Calculated properties

Task: estimate the PBE0-D3(BJ)//ωB97X-D3(BJ) result for gaseous Si(O)HBr (name: bromohydridooxosilicon) (remark: not checked against measurements).
Answer: EA_v 0.36 eV, electron affinity E(optimized neutral) − E(optimized anion) 1.51 eV and vertical photodetachment energy of the anion 2.57 eV